First-principles data

Within QSGW with the vertex, rutile TiO2 (P42/mnm) is found to have a quasiparticle band gap from QSGW including vertex corrections of 3.79 eV and a lowest direct QP bandgap (QSGW incl. vertex correction) of 3.84 eV. As measured, it has a band gap of 3.0 eV (rutile, direct) and a smallest direct gap of 3.2 eV (rutile).

Cu₂NiTiO₄ (P2/c) was studied in r2SCAN+U, where its B0 equals 154 GPa.

Within r2SCAN meta-GGA, the Nb₄NiGe (001) surface (I422) (no spin) is found to have an E_surf of 2.60 J/m2.

Bi₂SnTe₄ (R3̄m) was studied in r2SCAN+rVV10, where its formation energy from the elements equals -0.28 eV per atom. Experimentally, Bi2SnTe4 (R-3m) has a formation enthalpy of -170.5 kJ/mol, or -0.2524 eV/atom (298 K, EMF).